Task: estimate the rev-vdW-DF2 result for a substitutional As impurity at the Si site (AsSi) (site 3 of 3) in Ta2Ti3Si3 (Ama2, orthorhombic) (site fraction 1/12).
Answer: D(E) averaged from about 0.4 eV below to about 0.4 eV above EF 0.776 states/eV per atom

Q: What does rev-vdW-DF2 give for a (100)-oriented surface of SnSi2Ge3 (Pmn21, orthorhombic) (H-terminated 6.2 Å slab)?
A: The ionization potential is 4.9 eV.

Task: estimate the PBEsol result for a substitutional Cd impurity at the In site (CdIn) in ordered InP0.5As0.5 (P-4m2, tetragonal) (Cd doping level: 12.5%).
Answer: a 4.218 angstrom, c lattice constant 5.984 angstrom, average of the 4 shortest interatomic distances from the doping site 2.564 angstrom and relative change in volume per atom -0.568 %

Task: estimate the WC result for a neutral Ga-on-Sb antisite (GaSb) (next to 4 B) in GaBSb2 (P3m1, trigonal) (32 atoms per supercell).
Answer: D(E) averaged from about 0.4 eV below to about 0.4 eV above EF 0.141 states/eV per atom

Q: What does PBEsol give for a (10-10)-oriented surface of PdTe2 (P-3m1, trigonal) (14.0 Å thick film)?
A: The mean nearest-neighbour (NN) spacing is 2.648 angstrom, the film thickness t from the outermost nuclear positions is 12.61 angstrom and the shortest interatomic distance is 2.639 angstrom.

Q: What does LDA give for Zr2HfN3 (I4/mmm, tetragonal)?
A: The D(E) averaged from about 0.2 eV below to about 0.2 eV above EF is 0.310 states/eV per atom.

Task: estimate the LDA result for WMo2Ti3Se12 (P-62m, hexagonal) (remark: doubtful: it includes the strain energy of another functional's geometry).
Answer: formation enthalpy -0.8 eV atom⁻¹

Task: estimate the LDA result for rock-salt LuBi (Fm-3m).
Answer: D(E) averaged from about 0.2 eV below to about 0.2 eV above EF 0.146 states/eV per atom

Task: estimate the PBEsol result for a (11-20)-oriented surface of ordered Ta0.5Nb0.5C (P-6m2, hexagonal) (3.7 Å thick film).
Answer: mean nearest-neighbour (NN) spacing 2.085 angstrom, film thickness t from the outermost nuclear positions 2.944 angstrom and shortest interatomic distance 2.000 angstrom

Q: What does optB88-vdW give for a (100)-oriented surface of MnP-type PtSi (8.4 Å thick film)?
A: The D(E) averaged from about 0.2 eV below to about 0.2 eV above EF is 0.329 states/eV per atom.

Task: estimate the PBE+D3(BJ) result for HfSeTe (P-3m1, trigonal).
Answer: volume 26 Å^3/atom

Task: estimate the LDA result for NiTiSi (P-62m, hexagonal).
Answer: D(E) averaged from about 0.4 eV below to about 0.4 eV above EF 0.625 states/eV per atom

Q: What does PBEsol give for the (001) surface of CaAg (Cmcm) (9.1 Å film)?
A: The theoretical band gap is 0.0 eV.

Q: What does PBEsol give for a (110)-oriented surface of W3Fe (Fm-3m, cubic) (6.5 Å thick film)?
A: The net magnetic moment μ is 0.4 μ_B/atom.

Task: estimate the WC result for a (110)-oriented surface of bcc W (8.9 Å thick film).
Answer: D(E) averaged from about 0.2 eV below to about 0.2 eV above EF 0.745 states/eV per atom

Task: estimate the LDA result for a (110)-oriented surface of CuCoAl2 (P4/mmm, tetragonal) (4.0 Å thick film).
Answer: vacuum work function 4.8 eV